Calculated properties

Formula  Space group  Case  Method  Shortest Pt–Si separation, defect charge +2 [Å]  Displacement of Pt from the lattice site in charge state +2 [Å]  Shortest Pt–Si separation, defect charge +1 [Å]  Displacement of Pt from the lattice site in charge state +1 [Å]  Shortest Pt–Si separation, defect charge 0 [Å]  Displacement of Pt from the lattice site in charge state 0 [Å]
3C-SiC  F-43m  Pt on C's site  HSE06 hybrid DFT  2.23  0.00  2.24  0.26  2.25  0.43